With DD-PBE0 on HSE06 geometries, we obtain for a silicon–vacancy defect pair (Si$_{\mathrm{B}}$–V$_{\mathrm{N}}$) in h-BN (at the measured lattice, charge +1, spin 1/2, about C2 symmetry, nucleus: B with 3 N at 1.44 to 1.47 Å, 2.45 Å from the atom with the most spin, mean of 2 alike) an a$_{iso}$(¹¹B) of 6.12 MHz, a b(¹¹B) (A∥ = a + 2b) of 0.96 MHz, a C$_{Q}$(¹¹B) of 3.66 MHz and a ∫(ρ↑ − ρ↓) dV over the atom's Voronoi cell of 0.006 electrons.

With HSE, we obtain for Al on Mg's site next to B on Mg's site in MgO (space group Fm-3m) (charge +1, spin 1/2, about Cs symmetry, nucleus: B with 3 O at 1.53 Å and 3 Mg at 2.53 Å, part of the defect and with the most spin) (remark: in a test radical the isotropic part was over 25% off the all-electron value) an a$_{iso}$(¹¹B) of 656 MHz and a b(¹¹B) (A∥ = a + 2b) of 38.2 MHz.